Computed values

## ordered Mg0.5Zn0.5Se (Pmc21)
GGA-PBE results
transverse acoustic velocity vT in polycrystalline form: 2.205 km/s
ΘD (elastic): 250.7 K

## KEuHfNbO6 (P42/mmc)
SevenNet-0 (machine-learned potential) results
transverse acoustic velocity vT in polycrystalline form: 3.707 km/s
ΘD (elastic): 511.9 K

## B2 W0.5Mo0.5 (Pm-3m)
GGA-PBE results
transverse acoustic velocity vT in polycrystalline form: 3.037 km/s
ΘD (elastic): 400.7 K

## InGa2P3 (Imm2)
GGA-PBE results
transverse acoustic velocity vT in polycrystalline form: 3.175 km/s
ΘD (elastic): 371.0 K

## CuAu-I ordered In0.5Ga0.5As
PET-MAD-S 1.6+D3(BJ) (machine-learned potential) results
transverse acoustic velocity vT in polycrystalline form: 2.413 km/s
ΘD (elastic): 273.0 K

## NiAl (R-3m), started as C2/m
GGA-PBE results
transverse acoustic velocity vT in polycrystalline form: 3.273 km/s
ΘD (elastic): 468.6 K

## CSi13 (R3)
r²SCAN results
transverse acoustic velocity vT in polycrystalline form: 5.622 km/s
ΘD (elastic): 701.0 K

## ordered InP0.5As0.5 (P-4m2)
RPBE results
transverse acoustic velocity vT in polycrystalline form: 2.376 km/s
ΘD (elastic): 255.4 K

## Cs4TlF5 (C2/m)
GGA-PBEsol results
transverse acoustic velocity vT in polycrystalline form: 1.502 km/s
ΘD (elastic): 173.4 K

## BaSnTi2O6 (Amm2)
GGA-PBEsol results
transverse acoustic velocity vT in polycrystalline form: 2.924 km/s
ΘD (elastic): 410.1 K

## B2 RuSi
GGA-PBEsol results
transverse acoustic velocity vT in polycrystalline form: 3.687 km/s
ΘD (elastic): 530.9 K

## Hf2GeSiO8 (Cmm2)
GGA-PBEsol results
transverse acoustic velocity vT in polycrystalline form: 4.005 km/s
ΘD (elastic): 606.3 K

## Al3AsP2 (P3m1)
GGA-PBEsol results
transverse acoustic velocity vT in polycrystalline form: 3.923 km/s
ΘD (elastic): 469.4 K

## Hg4S2SeTe (P1), P1 order with 58% unlike pairs
Stillinger-Weber (force field) results
transverse acoustic velocity vT in polycrystalline form: 1.559 km/s
ΘD (elastic): 172.1 K

## α-Al
r²SCAN results
transverse acoustic velocity vT in polycrystalline form: 4.082 km/s
ΘD (elastic): 540.1 K
measured: transverse speed of sound 3100 m/s (fcc, 293 K), Debye temperature 428 K (referred to 0 K)

## ordered Si0.5Ge0.5 (Pmma)
DFT-LDA results
transverse acoustic velocity vT in polycrystalline form: 3.886 km/s
ΘD (elastic): 466.4 K

## GeSiS2Se2 (P1), P1 order with 58% unlike pairs
PET-OMAD-S (machine-learned potential) results
transverse acoustic velocity vT in polycrystalline form: 1.991 km/s
ΘD (elastic): 226.2 K

## TaSbO5 (Pm)
DFT-LDA results
transverse acoustic velocity vT in polycrystalline form: 3.212 km/s
ΘD (elastic): 450.4 K

## MnNi3Al2 (I4/mmm), I4/mmm order with 67% unlike pairs
MACE-MPA-0 (machine-learned potential) results
transverse acoustic velocity vT in polycrystalline form: 2.866 km/s
ΘD (elastic): 416.7 K

## YScIn2N4 (Imma), Imma order with 62% unlike pairs
MACE-MPA-0 (machine-learned potential) results
transverse acoustic velocity vT in polycrystalline form: 3.863 km/s
ΘD (elastic): 541.8 K

## CoMo2 (Fmmm)
vdW-DF-cx results
transverse acoustic velocity vT in polycrystalline form: 2.800 km/s
ΘD (elastic): 393.4 K

## NbW2Mo (C2/m), C2/m order with 67% unlike pairs
PET-OMAD-S (machine-learned potential) results
transverse acoustic velocity vT in polycrystalline form: 2.534 km/s
ΘD (elastic): 336.1 K

## MoAg (Cmmm)
GGA-PBEsol results
transverse acoustic velocity vT in polycrystalline form: 2.282 km/s
ΘD (elastic): 305.5 K

## NaCl-type CdS
GGA-PBE results
transverse acoustic velocity vT in polycrystalline form: 2.419 km/s
ΘD (elastic): 293.1 K
measured: CdS (P63mc): Debye temperature 215 K (from elastic constants, low-temperature limit, T = 0); CdS (hexagonal, point group 6mm, P63mc): transverse speed of sound 1800 m/s (single crystal, shear mode)